We ran HSE06 on GaAlB2P4 [Pm] (-0.8% biaxial strain in the (100) plane) and found that its lowest zone-center optical phonon frequency (negative if imaginary) is 90.82 cm-1.